Computed values

formula, symmetry, case, method, remark, result
BaPtAuBiSb, P21/m, -, r2SCAN, -, lattice constant a 4.962 Å; lattice constant b 4.884 Å; lattice constant c 10.92 Å; density 10.80 g/cm³; mean distance to the nearest neighbour 2.903 Å; β of the conventional cell 91.69 °
LiSr2AgO4, P4/mmm, "neutral Sr vacancy, periodic cell with 32 atoms", PBEsol, "doubtful: the moment doesn't fit the electron count, so bands are partly filled on this k-mesh", theoretical widest gap near the Fermi level 0.756 eV; theoretical gap between filled and empty levels 0.000 eV
(11-20) Si4C surface, R-3m, 3.5 Å thick film, r2SCAN, doubtful, density of states within about 0.2 eV of the Fermi level 0.224 states/eV per atom
ScHfZnIn, P4mm, -, HSE06, -, density of states within about 0.4 eV of the Fermi level 0.464 states/eV per atom
Co2CuAl3, P4/mmm, "(101) surface, 8.1 Å film", PBEsol, -, density of states within about 0.2 eV of the Fermi level 0.667 states/eV per atom; spin polarisation near the Fermi level -13.64 %; largest spin moment on one atom 0.867 μB
6R-TaSe2, R3m, "Mn substituting for Ta (site 2 of 2), 1 in 8", r2SCAN+rVV10, -, lattice constant a 3.466 Å; lattice constant c 38.20 Å; mean distance from the doped site to its 6 nearest neighbours 2.590 Å; change in volume per atom 0.301 %
wolframite-type scandium niobate, -, "Hf replacing Nb, on 1 of 4 sublattice sites", r2SCAN+rVV10, doubtful: it includes the strain energy of another functional's geometry, substitution energy 0.73 eV
(001) Pd5AuIn6 surface, P2/m, 7.0 Å thick film, PBEsol, -, surface energy 0.90 J/m2